Simulation summary

Calculations on Y7O6F9 (space group P2/c) with HSE06 hybrid DFT yield a calculated Eg of 6.48 eV.

With AMSET without the carriers' screening of phonons (r2SCAN's bands fitted to HSE06's, with spin-orbit coupling), we obtain for actinium phosphide (space group Fm3̄m, no. 225) (temperature: 300, bands: hse06, carriers: electrons, doping: 19) an AMSET thermopower at n = 10¹⁹ cm⁻³ and T = 300 K of -195 uV/K, a (S²σ)_max (n-type, T = 300 K, AMSET) of 11.9 μW/(cm K²), a peak n-type thermoelectric power factor S²σ at room temperature along the most favorable axis, from AMSET of 11.9 μW/(cm K²), an n-type power factor anisotropy at room temperature (AMSET, best-axis peak over worst-axis value at the same doping) of 1.0 and a maximum figure of merit zT under electron doping at room temperature using an assumed lattice thermal conductivity of 0.28.

With r2SCAN, on the structure from r2SCAN, we obtain for lithium metaborate (space group P2₁, no. 4) a r2SCAN electronic dielectric constant ε∞ of 2.48.

With r2SCAN+rVV10, with HSE06's ε∞, we obtain for LaO₄ (space group Pmn2₁, no. 31) a highest phonon frequency at Γ with the non-analytical term correction of 1110 1/cm and a total bandwidth of hyperbolic dispersion of 374 1/cm.

Calculations on CuBe4O4F (space group R-3m) with Slack's formula on r2SCAN+U's elastic constants yield a Slack-model lattice thermal conductivity κL at room temperature of 22.5 W/(m·K).

Calculations on C14 MoBe2 (space group P63/mmc) with linear response in PBEsol yield an electron-phonon coupling strength of 0.37.

Calculations on FeHfSb (space group F4̄3m, no. 216) with r2SCAN meta-GGA yield a formation energy of -0.33 eV atom⁻¹.

Calculations on D019 WCo3 (space group P63/mmc) with r2SCAN meta-GGA yield a total magnetic moment per atom of 0.00 μB/atom.

Calculations on a (101)-oriented Si₃Tc₄V surface (space group I4/mcm, no. 140) with r2SCAN meta-GGA yield a γ_surf of 2.27 J/m².

Calculations on neodymium niobate (space group I4₁/amd, no. 141) with r2SCANh yield a formation energy of -3.33 eV atom⁻¹.

Calculations on Mg2InB2 (space group P63/mmc) with r2SCAN meta-GGA yield a bulk modulus B of 90 GPa.

Calculations on Al₉P₉PbS₃₆Te₂ (space group P1, no. 1) with HSE06 with spin-orbit coupling yield a proportion of conduction band edge spin polarization along one axis, HSE06 hybrid functional of 63 %, a CBM spin splitting (HSE06) of 304 meV, an energy gap Eg from the HSE06 hybrid functional with spin–orbit interaction of 1.02 eV, a HSE06 share of the spin texture along one axis near the VBM of 99 %, a HSE06 spin-splitting energy ΔE at the VBM of 20 meV and a linear spin-splitting coefficient at the valence band maximum (HSE06) of 0.48 eV Å.

Calculations on GeIrS (space group P2₁/c, no. 14) with r2SCAN+rVV10 yield a total magnetic moment per atom of 0.00 μB/atom.

With r2SCAN meta-GGA, we obtain for BiO₅RbSr₂ (space group Immm, no. 71) a volumetric mass density of 5.88 g/cm³, a signed distance to the hull of all other phases (positive above) of -26 meV per atom and an energy of cohesion of 4.43 eV atom⁻¹.

Calculations on diindium tritelluride (space group R3̄m, no. 166) with HSE06+D3 yield a total magnetic moment per atom of 0.00 μB/atom.

With r2SCAN meta-GGA, we obtain for PPtS (space group Pbcn, no. 60) a formation energy of -0.63 eV atom⁻¹.